Calculated properties

| Compound | Case | Functional | Remark | Binding energy E_b of the oxygen 1s level with respect to the vacuum level of the surface without adsorbates (calibrated to one measured line) [eV] |
|---|---|---|---|---|
| hydroxylated hexagonal La2O3(0001) (10.0 OH/nm²) | surface O atom (bonded to 2 H and 2 La; donating an H bond to Cl, donating an H bond to O; 0.2 Å above the adsorbate-free surface's top heavy atom) beside intact adsorbed HfCl4, 0.83 nm⁻² coverage | r2SCAN ΔSCF on r2SCAN+rVV10 geometries | its lab check passed, but had no case like this; one of several forms of this termination; the surface is metastable, as it has a lower form; a bond of the surface opens; a little less sure, as it converged slowly | 536.07 |